r2SCAN predicts that CeIr2Zn2 [I4/mmm] has a volume of 18.4 Å³/atom. r2SCAN gives ZnAl2Rh2O7 [R3m] a bulk modulus of 228 GPa. r2SCAN gives Ba5Pd2H3 [C2/m] a density of 5.08 g/cm³, a cohesive energy of 2.99 eV/atom and a states at Fermi level of 0.546 per eV per atom. r²SCAN+rVV10 predicts that CsRu4P3 [P4/mmm] has a net moment of 0.00 μB/atom. r2SCAN gives a H_{i} center in NpAl4 [Imma] a binding energy of one added H atom of -0.14 eV, a volume that one added H atom takes up of 3.3 Å³ and a change of the cell's net moment with one H atom added of 8.04 μB. VASP (PBE-D3) gives SiO2 with the LAU topology at 250 K and 3 bar (single-component Kr) a barrier through the crystal of 6.52 RT and a log10 of the Henry constant in mmol/(g bar) of 1.81. r2SCAN gives CaZnOS [P6_3mc] a density of 3.69 g/cm³, an energy above competing phases of 5 meV/atom and a cohesive energy of 4.43 eV/atom. When it is measured, the density is 3.66 g/cm³ (hexagonal, calculated from lattice parameters). PBEsol predicts that the −1.5%-strained Pt/Co3/Ag2 heterostructure has a strain energy of magnet and cap of 2.34 J/m². r2SCAN gives CoNiAl2 [Fm-3m] a density of 6.09 g/cm³, an energy above competing phases of -8 meV/atom, a cohesive energy of 4.75 eV/atom and a states at Fermi level of 0.21 per eV per atom. r²SCAN+rVV10 predicts that CsICl2 [R-3m] has a hole self-trapping energy of 0.30 eV and a depth of the self-trapped hole's level of 0.89 eV. HSE06 gives ⅓ F + ⅓ H + ⅓ NH2 on the Si face of 3C-SiC(111) at −3% strain an ionisation potential of 5.77 eV and an electron affinity of 3.77 eV. PBE gives the Cu3Au-type La3In (211) surface a surface energy of 0.86 J/m2. PET-MAD predicts that the AcPt3Al2 (11-21) surface [P6/mmm] has a transition-state energy for splitting CH4 by a learned potential, which relaxed the structures of 0.80 eV, an adsorption energy of whole CH4 by a learned potential, which relaxed the structures of -0.46 eV and an energy of CH4's fragments side by side by a learned potential, which relaxed the structures of 0.51 eV. HSE06 gives PbFCl-type LaOCl a calculated band gap of 5.70 eV. r²SCAN+rVV10 gives the ZnF2 (0001) surface [P-3m1] a semilocal ionisation energy of 9.28 eV and a semilocal electron affinity of 4.65 eV. r2SCAN predicts that Y2NiIn [Cmcm] has a net moment of 0.00 μB/atom.